Calculations on delafossite AgAlO2 in R-3m, No. 166 (uniaxial strain ε = -3.6% along [0001]) with PET-OMat-S (machine-learned potential) yield a total energy per atom referenced to zero strain of 20.65 meV/atom and a uniaxial stress (tension positive) of -16.69 GPa. Calculations on AsAl2BN4 in Pm, No. 6 (+1.5% equibiaxial strain in (001)) with WC yield an average electron effective mass of 0.94 m₀. Calculations on W3NbS7Se in P3m1, No. 156 (-1% equibiaxial strain in (0001)) with r2SCAN+D3(BJ) yield a mean atomic volume of 18.3 Å³ per atom. Calculations on LiGaAsCl in I2_12_12_1, No. 24 (under 3 GPa pressure) with HSE06@PBE (remark: doubtful: the step to a band edge, which was taken from another method's bands, may not hold here) yield a calculated min. direct gap of 1.770 eV. With DFT-PBE, we obtain for La11Co4Tl4In5 in Cmmm, No. 65 a max. atomic spin moment ms of 0.000 μ_B. Calculations on PbSnO2 in P4mm (+1.2% biaxial strain in the (001) plane) with rev-vdW-DF2 yield a lattice strain perpendicular to the (001) planes of -1.405 %. Calculations on Pb2ZrTiO6 in Amm2, No. 38 (+0.75% equibiaxial strain in (001)) with SevenNet-0 (machine-learned potential) yield a total energy per atom referenced to zero strain of 0.532 meV/atom and an average in-plane stress (σxx + σyy)/2 (tensile > 0) of 0.804 GPa. Calculations on Cu4As2S in P4/mmm, No. 123 with optB88-vdW yield a mean atomic volume of 17.5 Å³ per atom. With DFT-PBE, we obtain for CoAl in R-3m, No. 166 an electronic density of states near the Fermi level (within about 0.2 eV) of 0.902 states/eV per atom, an average Fermi velocity of 3.328 10⁵ m/s, a DOS spin polarization near EF of -41.79 %, a max. atomic spin moment ms of 0.763 μ_B and a ΔE relative to the CsCl-type structure of 348.1 meV/atom. With DFT (r2SCAN), we obtain for BaY2Ta2O9 in I4/mmm (at 4 GPa) a calculated band gap of 2.55 eV. With DFT-PBEsol, we obtain for TaMo in Cmmm, No. 65 a lowest optical phonon frequency at Γ (imaginary shown as negative) of 173.7 cm⁻¹. With PET-MAD-S 1.6 (machine-learned potential), we obtain for RuWTi2O8 in Cm, No. 8 a mean atomic volume of 12.1 Å³ per atom. Calculations on LiLaVAs2 in Pmmm (+1.2% biaxial strain in the (100) plane) with DFT-PBEsol yield a mean atomic volume of 19.4 Å³ per atom. With PET-OMAD-S (machine-learned potential), we obtain for Ta2SiGe in Pmm2, No. 25 a lowest optical phonon frequency at Γ (imaginary shown as negative) of 125.3 cm⁻¹. Calculations on Sc3In3AlN7 in Cm, No. 8 with MACE-MPA-0 (machine-learned potential) yield a lowest optical phonon frequency at Γ (imaginary shown as negative) of 89.71 cm⁻¹. Calculations on TaNb2C3 in I4/mmm, No. 139 with RPBE (remark: doubtful: it includes the strain energy of another functional's geometry) yield an E_f of -0.65 eV per atom. With DFT-PBEsol, we obtain for SnSi2 in C2/m, No. 12 (uniaxial [001] strain of +2%, laterally clamped) an electronic density of states near the Fermi level (within about 0.4 eV) of 0.168 states/eV per atom, a total energy per atom referenced to zero strain of 3.522 meV/atom and a uniaxial stress (tension positive) of 2.324 GPa. Calculations on Mn2SeO6 in P42/mnm with PBE+U yield a mean atomic volume of 10.7 Å³ per atom. With DFT-PBE, we obtain for LiAg3O2 in Ibam, No. 72 (+3.38% [010]/[001] shear strain) a calculated band gap of 0.85 eV. With DFT (LDA), we obtain for ZrGeO4 in P-4m2, No. 115 (fixed ZrHfO4 cell) a calculated band gap of 0.31 eV. With PET-OMAD-S (machine-learned potential), we obtain for Cd4S3Se in Cm, No. 8 (under 4 GPa pressure) a mean atomic volume of 24.1 Å³ per atom. Calculations on NiSi2 in Fm-3m, No. 225 (uniaxial strain ε = -1.5% along [001]) with DFT-PBEsol yield a lowest optical phonon frequency at Γ (imaginary shown as negative) of 309.0 cm⁻¹. With DFT-PBE, we obtain for B1 NaH (+2% (001) biaxial strain, out-of-plane dimension fixed) an ε(0) of 11.6. With PBE+D3(BJ), we obtain for In2SeS in R3m, No. 160 (uniaxial strain ε = +1.5% along [0001]) a mean transverse strain ε_trans of -0.201 %.